Relaxed structures from a DFT study of CH3CHI adsorbed on Ru(0001) precovered with 4.9 I per nm²

They can include metastable forms and reference structures, such as a clean host or a free molecule. Learned potentials proposed many of the starting structures, and made any amorphous part.

A slab (C2H4I6Ru64), relaxed in rev-vdW-DF2 with the first 32 atoms held:
76
Lattice="10.8425 0 0 -5.4212 9.3898 0 0 0 25" pbc="T T F"
Ru 0 1.565 6
Ru 2.711 1.565 6
Ru 5.421 1.565 6
Ru 8.132 1.565 6
Ru -1.355 3.912 6
Ru 1.355 3.912 6
Ru 4.066 3.912 6
Ru 6.777 3.912 6
Ru -2.711 6.26 6
Ru 0 6.26 6
Ru 2.711 6.26 6
Ru 5.421 6.26 6
Ru -4.066 8.607 6
Ru -1.355 8.607 6
Ru 1.355 8.607 6
Ru 4.066 8.607 6
Ru 1.355 0.783 8.138
Ru 4.066 0.783 8.138
Ru 6.777 0.783 8.138
Ru 9.487 0.783 8.138
Ru 0 3.13 8.138
Ru 2.711 3.13 8.138
Ru 5.421 3.13 8.138
Ru 8.132 3.13 8.138
Ru -1.355 5.477 8.138
Ru 1.355 5.477 8.138
Ru 4.066 5.477 8.138
Ru 6.777 5.477 8.138
Ru -2.711 7.825 8.138
Ru 0 7.825 8.138
Ru 2.711 7.825 8.138
Ru 5.421 7.825 8.138
Ru 0.012 1.571 10.264
Ru 2.719 1.56 10.268
Ru 5.423 1.552 10.269
Ru 8.139 1.569 10.278
Ru -1.351 3.913 10.279
Ru 1.353 3.915 10.271
Ru 4.068 3.912 10.258
Ru 6.781 3.909 10.269
Ru -2.695 6.253 10.276
Ru -0.003 6.252 10.27
Ru 2.717 6.257 10.263
Ru 5.43 6.261 10.258
Ru -4.066 8.615 10.267
Ru -1.346 8.599 10.281
Ru 1.354 8.6 10.283
Ru 4.063 8.613 10.25
Ru 1.361 0.799 12.329
Ru 4.062 0.777 12.332
Ru 6.788 0.766 12.326
Ru 9.501 0.805 12.316
Ru -0.008 3.127 12.312
Ru 2.713 3.112 12.323
Ru 5.426 3.128 12.303
Ru 8.117 3.142 12.348
Ru 1.382 5.478 12.33
Ru 4.071 5.477 12.3
Ru 6.772 5.474 12.332
Ru -2.731 7.823 12.32
Ru 2.723 7.828 12.316
Ru 5.415 7.836 12.293
Ru -1.321 5.442 12.408
Ru -0.015 7.8 12.368
C -1.252 5.358 14.515
I 8.282 0.008 14.575
I 2.73 1.508 14.598
I 6.589 7.347 14.618
I 6.613 3.408 14.682
I 2.885 5.433 14.681
H 0.444 4.027 14.943
H -2.248 5.552 14.932
I -0.364 7.416 15.023
H -1.178 3.361 15.225
C -0.562 4.274 15.313
H -0.483 4.513 16.389

A slab (C2H4I6Ru64), relaxed in rev-vdW-DF2 with the first 32 atoms held:
76
Lattice="10.8425 0 0 -5.4212 9.3898 0 0 0 25" pbc="T T F"
Ru 0 1.565 6
Ru 2.711 1.565 6
Ru 5.421 1.565 6
Ru 8.132 1.565 6
Ru -1.355 3.912 6
Ru 1.355 3.912 6
Ru 4.066 3.912 6
Ru 6.777 3.912 6
Ru -2.711 6.26 6
Ru 0 6.26 6
Ru 2.711 6.26 6
Ru 5.421 6.26 6
Ru -4.066 8.607 6
Ru -1.355 8.607 6
Ru 1.355 8.607 6
Ru 4.066 8.607 6
Ru 1.355 0.783 8.138
Ru 4.066 0.783 8.138
Ru 6.777 0.783 8.138
Ru 9.487 0.783 8.138
Ru 0 3.13 8.138
Ru 2.711 3.13 8.138
Ru 5.421 3.13 8.138
Ru 8.132 3.13 8.138
Ru -1.355 5.477 8.138
Ru 1.355 5.477 8.138
Ru 4.066 5.477 8.138
Ru 6.777 5.477 8.138
Ru -2.711 7.825 8.138
Ru 0 7.825 8.138
Ru 2.711 7.825 8.138
Ru 5.421 7.825 8.138
Ru 0.011 1.578 10.251
Ru 2.718 1.57 10.261
Ru 5.426 1.557 10.268
Ru 8.127 1.561 10.259
Ru -1.352 3.906 10.263
Ru 1.356 3.91 10.278
Ru 4.064 3.917 10.277
Ru 6.774 3.909 10.264
Ru -2.702 6.267 10.275
Ru 0.007 6.268 10.282
Ru 2.712 6.253 10.277
Ru 5.425 6.255 10.274
Ru -4.059 8.604 10.261
Ru -1.338 8.59 10.275
Ru 1.348 8.596 10.274
Ru 4.075 8.595 10.265
Ru 1.354 0.796 12.294
Ru 4.076 0.775 12.301
Ru 6.788 0.77 12.336
Ru 9.488 0.785 12.276
Ru -0.016 3.128 12.332
Ru 2.714 3.112 12.328
Ru 5.422 3.103 12.318
Ru 8.121 3.125 12.307
Ru -1.359 5.446 12.316
Ru 1.371 5.483 12.346
Ru 4.096 5.494 12.341
Ru 6.763 5.479 12.322
Ru -2.725 7.845 12.339
Ru 2.72 7.827 12.322
Ru 5.448 7.837 12.328
Ru -0.02 7.787 12.451
C -0.306 7.415 14.493
I 8.255 0.093 14.554
I 4.02 2.221 14.56
I -1.469 3.788 14.581
H -1.052 6.617 14.638
I -4.052 8.864 14.598
I 5.482 5.515 14.731
I 1.506 5.889 14.996
H -1.366 8.84 15.637
C -0.381 8.346 15.677
H 0.378 9.136 15.685
H -0.336 7.797 16.632

A slab (C2H4I6Ru64), relaxed in rev-vdW-DF2 with the first 32 atoms held:
76
Lattice="10.8425 0 0 -5.4212 9.3898 0 0 0 25" pbc="T T F"
Ru 0 1.565 6
Ru 2.711 1.565 6
Ru 5.421 1.565 6
Ru 8.132 1.565 6
Ru -1.355 3.912 6
Ru 1.355 3.912 6
Ru 4.066 3.912 6
Ru 6.777 3.912 6
Ru -2.711 6.26 6
Ru 0 6.26 6
Ru 2.711 6.26 6
Ru 5.421 6.26 6
Ru -4.066 8.607 6
Ru -1.355 8.607 6
Ru 1.355 8.607 6
Ru 4.066 8.607 6
Ru 1.355 0.783 8.138
Ru 4.066 0.783 8.138
Ru 6.777 0.783 8.138
Ru 9.487 0.783 8.138
Ru 0 3.13 8.138
Ru 2.711 3.13 8.138
Ru 5.421 3.13 8.138
Ru 8.132 3.13 8.138
Ru -1.355 5.477 8.138
Ru 1.355 5.477 8.138
Ru 4.066 5.477 8.138
Ru 6.777 5.477 8.138
Ru -2.711 7.825 8.138
Ru 0 7.825 8.138
Ru 2.711 7.825 8.138
Ru 5.421 7.825 8.138
Ru 0.008 1.572 10.269
Ru 2.724 1.572 10.254
Ru 5.433 1.558 10.28
Ru 8.133 1.554 10.279
Ru -1.354 3.906 10.268
Ru 1.353 3.919 10.263
Ru 4.069 3.916 10.276
Ru 6.783 3.9 10.269
Ru -2.706 6.26 10.257
Ru 0.013 6.263 10.272
Ru 2.714 6.261 10.278
Ru 5.425 6.258 10.269
Ru -4.067 8.607 10.257
Ru -1.354 8.605 10.262
Ru 1.367 8.599 10.272
Ru 4.061 8.601 10.28
Ru 1.366 0.794 12.294
Ru 4.06 0.786 12.316
Ru 9.514 0.783 12.325
Ru 0 3.149 12.331
Ru 5.417 3.114 12.322
Ru 8.14 3.124 12.33
Ru 2.705 3.152 12.316
Ru -1.352 5.461 12.32
Ru 1.367 5.475 12.313
Ru 4.083 5.49 12.344
Ru 6.777 5.474 12.303
Ru -2.711 7.826 12.3
Ru -0.025 7.825 12.332
Ru 5.431 7.818 12.337
Ru 6.796 0.762 12.364
Ru 2.681 7.79 12.411
C 2.61 7.722 14.519
I 0.191 0.343 14.629
I 3.927 2.373 14.575
I -1.375 3.874 14.596
I 5.585 5.802 14.67
I -1.528 7.799 14.684
H 3.606 7.921 14.932
I 7.141 0.388 15.019
H 0.909 6.404 14.966
H 2.529 5.723 15.222
C 1.922 6.641 15.322
H 1.863 6.877 16.4

A slab (C2H4I6Ru64), relaxed in rev-vdW-DF2 with the first 32 atoms held:
76
Lattice="10.8425 0 0 -5.4212 9.3898 0 0 0 25" pbc="T T F"
Ru 0 1.565 6
Ru 2.711 1.565 6
Ru 5.421 1.565 6
Ru 8.132 1.565 6
Ru -1.355 3.912 6
Ru 1.355 3.912 6
Ru 4.066 3.912 6
Ru 6.777 3.912 6
Ru -2.711 6.26 6
Ru 0 6.26 6
Ru 2.711 6.26 6
Ru 5.421 6.26 6
Ru -4.066 8.607 6
Ru -1.355 8.607 6
Ru 1.355 8.607 6
Ru 4.066 8.607 6
Ru 1.355 0.783 8.138
Ru 4.066 0.783 8.138
Ru 6.777 0.783 8.138
Ru 9.487 0.783 8.138
Ru 0 3.13 8.138
Ru 2.711 3.13 8.138
Ru 5.421 3.13 8.138
Ru 8.132 3.13 8.138
Ru -1.355 5.477 8.138
Ru 1.355 5.477 8.138
Ru 4.066 5.477 8.138
Ru 6.777 5.477 8.138
Ru -2.711 7.825 8.138
Ru 0 7.825 8.138
Ru 2.711 7.825 8.138
Ru 5.421 7.825 8.138
Ru 0.001 1.546 10.248
Ru 5.425 1.549 10.278
Ru 2.721 1.569 10.253
Ru 8.133 1.559 10.263
Ru -1.354 3.913 10.255
Ru 1.355 3.913 10.253
Ru 4.067 3.919 10.272
Ru 6.785 3.916 10.274
Ru -2.696 6.267 10.268
Ru 0.006 6.272 10.286
Ru 2.711 6.255 10.286
Ru 5.426 6.252 10.272
Ru -4.052 8.594 10.27
Ru -1.35 8.594 10.275
Ru 1.349 8.598 10.271
Ru 4.065 8.598 10.279
Ru 1.368 0.77 12.293
Ru 4.034 0.783 12.335
Ru 6.792 0.785 12.332
Ru 9.491 0.784 12.321
Ru -0.004 3.108 12.275
Ru 2.705 3.135 12.294
Ru 5.416 3.126 12.31
Ru 8.135 3.121 12.313
Ru 1.354 5.447 12.337
Ru -1.358 5.462 12.339
Ru 4.089 5.486 12.341
Ru 6.791 5.498 12.333
Ru -2.692 7.815 12.321
Ru 5.446 7.823 12.33
Ru 2.689 7.806 12.355
Ru -0.023 7.86 12.443
I 0.126 0.1 14.586
I 3.531 2.253 14.63
I -0.085 4.345 14.597
C -0.02 7.803 14.559
I 7.449 2.034 14.671
I 5.522 5.552 14.704
H -0.339 6.787 14.808
I 2.22 7.503 14.983
H -1.63 8.794 15.531
H 5.311 0.326 15.631
C -0.536 8.707 15.651
H -0.346 8.27 16.647
